Computed values

TlYTe4(001) surface (P4/nbm) by r²SCAN+rVV10 -> surface energy 0.28 J/m²
In2SnTe2Se2(0001) surface (P-3m1) by r²SCAN+rVV10 -> ionization potential 4.61 eV
RbMnHfF7 (Cmcm) by r²SCAN+U (remark: the magnetic order is undecided) -> net magnetic moment μ 0.00 μB per atom
Hf2TaPt6(001) surface (P4/mmm) by DFT-r2SCAN -> surface energy 2.02 J/m²
La3Ag3Bi4 (I-43d) by DFT-r2SCAN -> formation energy per atom -0.75 eV/atom
Ca2La(O2)2F3 (Cmcm) by DFT-r2SCAN -> mean atomic volume 13.4 A^3/atom
PtGeSe (Pca2_1) by r²SCAN+rVV10 -> shear modulus μ 79 GPa, Young's modulus of elasticity 200 GPa
Sr7Al6HfO18 (R-3) by DFT-r2SCAN -> calculated electronic band gap 4.75 eV
FePtAl2(211) surface (P4/mmm) by DFT-r2SCAN -> surface energy 1.82 J/m²
Tl2RuO4 (Pnma) by r²SCAN+U -> mean atomic volume 19.2 A^3/atom
PtWO4 (Cmmm) by r²SCAN+U -> mean atomic volume 14.7 A^3/atom
Ba2NiO4 (I4/mmm) by DFT-r2SCAN -> ρ 6.48 g/cc, energy above the convex hull of competing phases 100 meV per atom, cohesive energy (E_coh) 4.96 eV/atom, DOS at E_F 0.65 per eV per atom
LaAlN2 (C2/c) by DFT-HSE06 -> calculated electronic band gap 2.52 eV
MgSiAs2 (Pna2_1) by DFT-r2SCAN -> mean atomic volume 23.5 A^3/atom
SiB8O8F12 (P1) by DFT-r2SCAN -> ion-clamped dielectric constant 1.80, lowest Γ-point optical vibrational wavenumber 28 cm-1, maximum zone-center phonon frequency with LO-TO splitting 1416 cm-1
Zr2B2N (R-3m) by DFT-PBEsol -> shear modulus μ 202 GPa, Young's modulus of elasticity 480 GPa
ScHfTe3 (Imm2) by r²SCAN, from the Fermi surface -> average plasma frequency 3.26 eV
CdZnS4 (P-4) by DFT-r2SCAN -> ρ 3.88 g/cc, cohesive energy (E_coh) 2.81 eV/atom
Zn4TiMo6N12 (P312) by r²SCANh -> calculated SOC-corrected band gap 0.75 eV, ρ 7.60 g/cc, energy above the convex hull of competing phases 20 meV per atom
Lu4Zr3O12 (P-1) by Boltzmann equation in r²SCAN -> r2SCAN BTE coherent share of κ_lat at 300 K 9.92 %, lattice thermal conductivity anisotropy κ_max/κ_min at 300 K (r2SCAN) 1.3, lowest directional κ_L at 300 K (r2SCAN) 4.17 W/(m K), mean phonon Γ/ω (r2SCAN, 300 K) 2.4 %, r2SCAN BTE lattice thermal conductivity at 300 K, averaged over x, y and z 4.92 W/(m K)
AgBi8Cu7O8Se2S6 (Pm) by r²SCAN+rVV10 -> shear modulus μ 34 GPa, Young's modulus of elasticity 91 GPa
AuS (C2/m), temperature: 300 by Boltzmann equation in r²SCAN+rVV10 -> r2SCAN BTE lattice thermal conductivity at 300 K, averaged over x, y and z 13.38 W/(m K), r2SCAN BTE phonon thermal conductivity κ_ph in the direction of poorest heat conduction at 300 K 2.01 W/(m K), lattice thermal conductivity anisotropy ratio κ_max/κ_min at 300 K (BTE, r2SCAN) 13.80, average phonon broadening relative to mode frequency at 300 K from the BTE with the r2SCAN functional 0.61 %, r2SCAN BTE coherent share of κ_lat at 300 K 0.30 %
Nb2BC (Cmcm), spin-orbit: if heavy by DFT-r2SCAN -> Allen-Dynes logarithmic average frequency ω_ln (r2SCAN, any SOC correction included) 27.3 meV, intrinsic London penetration depth from r²SCAN, with any correction for spin-orbit coupling 52 nm, clean-limit coherence length (r2SCAN, with any SOC correction) 111 nm, relative spread of the superconducting gap over the Fermi surface (r2SCAN, with any SOC correction) 153 %, r2SCAN λ⟨ω²⟩ with spin-orbit correction where applied 934 meV²
sillimanite (Al2SiO5) (Pnma), temperature: 300 by DFT-r2SCAN -> κ_L along c at 300 K (r2SCAN-BTE) 28.50 W/(m K) [observed: thermal conductivity 9.11 W/(m K) (sillimanite, 298 K)]